RPBE//rev-vdW-DF2 predicts that CHCHCHCC adsorbed on Ru(10-11) (remark: the same calculation in rev-vdW-DF2 missed its lab check) has a formation energy relative to CH4(g) and H2(g) of 5.92 eV. ωB97M-V//ωB97X-D3(BJ) gives gas-phase negative ion formation via e⁻ + GeH2(GeH3) → GeH(GeH3)⁻ + H (remark: not checked against measurements) an Eth (thermochemical, 0 K) of 0.88 eV. RPBE predicts that ordered C-for-Al substitution (1 per 8 Al sites) in AlN (P6_3mc) (wurtzite, charge-neutral Al7CN8 supercell, space group P3m1, uniaxial tension along [0001], other stress components relaxed) (remark: not checked against measurements; the pure host may fail in another way; earlier instabilities weren't tested) has a relative change in theoretical tensile strength σth vs. the pure host of -40.5 %. r2SCAN meta-GGA predicts that La-doped polar orthorhombic ZrO2 (Pca2₁) with La on 6.25% of cation sites, compensating vacancies on 1.56% of O sites, and the dopants filling adjacent cation planes normal to b in turn (zero stress, Zr30La2O63 supercell, homogeneous polarization switching via the tetragonal phase) (remark: not checked against measurements) has a ferroelectric switching barrier of 40.0 meV per formula unit, a relative energy of the reversed state (initial state = 0, dopants not redistributed) of 22.7 meV per formula unit and a ferroelectric polarization Ps along c, half of the total reversal 2P_s of 45.1 μC/cm². HISS + transition-state theory with a kT/h prefactor gives the Si dangling bond with one Ge, one O and one Si neighbour near the interface of HfO2/SiO2 on (001)-oriented Si0.75Ge0.25 strained to Si (0.6 Å into the Si0.75Ge0.25 from interface 1, the upper (001) face of Si0.75Ge0.25 against SiO2, total charge 0, reaction: Si• + HF → Si-F + H) (remark: one path at one site in one model; the released atom ends up bonded, not free; an end point may not be fully relaxed; the reactants have a lower arrangement; not checked against measurements) a base-10 logarithm of the zero-point-corrected forward rate in s⁻¹ at 125 °C of -0.5 and a base-10 logarithm of the zero-point-corrected forward rate in s⁻¹ at 400 °C of 5.2. DD-r2SCAN gives the point defect W_{Ge} in Ge-I (most stable geometry for each charge state) (remark: the spin is unsure) an acceptor ionization energy (0/−) of 0.67 eV, a ∂(ε(0/-1) − E_VBM)/∂P of -3 meV/GPa and a rate of change with pressure of EC − ET for the (0/-1) level of 52 meV/GPa. HISS gives an S vacancy near the a-HfO2/monolayer-MoS2 interface (1.5 Å into the monolayer MoS2 from interface 2, at a site bonded to 3 Mo, Fermi level at the VBM of monolayer MoS2, against orthorhombic S8) (remark: one site in one model; a broken-symmetry spin state; not checked against measurements) a formation energy of the defect with charge q = -1 of 4.36 eV. r2SCAN+rVV10 gives a free-standing (001) nanosheet of β-Ga2O3 (C2/m) containing 6 layers of cations (indexed on a 12.2 × 3.0 × 5.8 Å cell, 2×1 cell, with 1 × (3 O replaced by 2 N) on each face per 37 Å² cell) (remark: not checked against measurements) a cation interlayer distance d_1,2, counted from the surface and averaged over the two sides of the slab of 2.651 Å, a cation interlayer distance d_2,3, counted from the surface and averaged over the two sides of the slab of 2.957 Å and a cation interlayer distance d_3,4, counted from the surface and averaged over the two sides of the slab of 2.732 Å. r2SCAN+rVV10 gives the reaction SiH3Cl(g) → SiH2Cl* + H* (dissociative adsorption; SiH2Cl goes to the Si rest atom and H to the Si adatom) at an adatom and the nearest rest atom (bare Si and bare Si) on clean Si(111)-2×2 with adatoms (cell area 1.54 nm²) (remark: this method missed its lab check on barriers) an energy barrier relative to the adsorbed reactants of 0.52 eV, a transition-state energy relative to the separated reactants of 0.16 eV, a reverse barrier of 2.16 eV and an effective barrier (largest climb from any state to a later one along the reaction path) of 0.52 eV. DD-RSH-CAM predicts that the point defect Sb_{Se} in gamma-InSe (site 3a, first coordination shell 3 × In, average site–In distance 2.65 Å) (remark: this charge state isn't settled) has a Sb–In nearest-neighbour bond length for charge 0 of 2.77 Å, an off-centre displacement of the Sb atom at charge 0 of 0.32 Å, a Sb–In nearest-neighbour bond length for charge -1 of 2.77 Å and an off-centre displacement of the Sb atom at charge -1 of 0.41 Å. HSE06 hybrid DFT gives N_O in low-density a-InGaZnO4 (5.24 g/cm³) (at the oxygen site bound to gallium at 1.80 and 1.87 Å and to zinc at 1.95 Å before defect formation) (remark: a learned potential made the glass; not checked against measurements, and a related check on crystals missed; a single hole may be bound too weakly; one site in one model) a donor ionization energy (+/0) of 1.44 eV, a (0/−) charge transition level below the CBM of 0.55 eV, a (+/0) charge transition level above the VBM of 0.92 eV and an acceptor ionization energy (0/−) of 1.81 eV. LC-ωPBE-D3(BJ)/SMD//B3LYP-D4 gives the aqueous cleavage of the Si-O bond of Si(OH)3-OSi(OSiH3)3 (a cluster model of SiO2) by F⁻ (3 further explicit waters, etchant at 1 mol/L, associative path) (remark: this method missed its lab check; the change with temperature is unreliable) a log10 of the Eyring rate constant per bond (s⁻¹) at 80 °C and 1 M etchant of 2.9. CCSD(T)//PBE0-D3(BJ) predicts that the gas-phase reaction AsH2(tBu) → AsH + isobutane (remark: not checked against measurements) has a reaction enthalpy at 298 K of 126.6 kJ mol⁻¹. r2SCAN+rVV10//rev-vdW-DF2 predicts that the surface reaction SiI(CH3)3_ads → Si(CH3)3_ads + I_ads on single-crystal Cu(111) (remark: the same calculation in rev-vdW-DF2 missed its lab check) has an intrinsic activation energy of the surface step, from the adsorbed reactant of 0.65 eV and a transition-state level on the energy profile, with the gas-phase reactant as zero of -0.20 eV. scalar-relativistic r2SCAN predicts that the neon–lanthanum neutral-atom pair in isolation (lowest state found, referenced to the free atoms) (remark: not checked against measurements) has an interaction energy at a separation of 0.5 Å of 1049.1 eV, an interaction energy at a separation of 0.6 Å of 614.6 eV, an interaction energy at a separation of 0.7 Å of 374.7 eV and an interaction energy at a separation of 0.8 Å of 226.5 eV. optB86b-vdW predicts that a 5-layer stack of MoS2 in AbA BcB CbC BcB AbA stacking (site letters run upward through the stack, cations lowercase and anions uppercase) (remark: not checked against measurements) has an out-of-plane distance between the interfacial atomic planes of layers 1 and 2 from the bottom of 3.038 Å, an out-of-plane distance between the interfacial atomic planes of layers 2 and 3 from the bottom of 3.058 Å, an out-of-plane distance between the interfacial atomic planes of layers 3 and 4 from the bottom of 3.058 Å and an out-of-plane distance between the interfacial atomic planes of layers 4 and 5 from the bottom of 3.038 Å.